LaPdCu (space group C2/m, no. 12); r2SCAN; unscreened plasma energy of the conduction electrons: 3.58 eV; minimum Drude plasma frequency over polarization directions: 3.25 eV; lowest plasmon frequency: 10.09 eV; total solar absorptance of an opaque surface: 44 %; fraction of daylight transmitted by a 10-nm-thick film: 28 %; width of the energy range where the principal components of Re ε differ in sign: 0.00 eV
Sc$_{3}$Ir$_{2}$Zn (space group P4/mmm, no. 123); r2SCAN; Sc 3d orbital occupancy per atom: 2.0; Sc 3d-band center vs. E$_{F}$ (occupied states): -2.57 eV; Ir 5d orbital occupancy per atom: 8.1; Ir 5d-band center vs. E$_{F}$ (occupied states): -3.11 eV; Zn 3d orbital occupancy per atom: 9.9; Zn 3d-band center vs. E$_{F}$ (occupied states): -7.35 eV
C$_{12}$H$_{26}$Cl$_{2}$N$_{6}$O$_{12}$Pd (space group P$\bar{1}$, no. 2); r2SCAN + spin-orbit coupling; SOC-induced valence-band spin splitting: 0.00 meV; valence-band spin-splitting strength α$_{v}$: 0.00 eV Å; spin-splitting energy ΔE (CB): 0.00 meV; spin-splitting strength α in the conduction band: 0.00 eV Å
Cs$_{3}$HoSc$_{2}$Te$_{6}$ (space group C2/m, no. 12); r2SCAN+rVV10 (remark: 4f levels left out); ΔE$_{hull}$: 6 meV atom⁻¹; ρ: 5.39 g/cm^3; ΔE$_{f}$ with SOC: -1.524 eV per atom
Rb$_{2}$HgNbBr$_{6}$ (space group R$\bar{3}$m, no. 166); r2SCAN+rVV10; average QTAIM charge of Rb: 0.88 e; average QTAIM charge of Hg: 0.01 e; average QTAIM charge of Nb: 1.96 e; average QTAIM charge of Br: -0.62 e
La2Si (space group C2/m); r2SCAN; V/N: 30 Å³ per atom
TaW$_{2}$ (space group I4/mmm, no. 139); r2SCAN; CIE L*: 78; a* value: 2; CIELAB b* (+ yellow, − blue): 2; chroma C*: 3
monoclinic Tl₃RhPa₂Se₆ (space group C2/m); r2SCAN+rVV10; total magnetic moment per atom: 0.1 Bohr magnetons per atom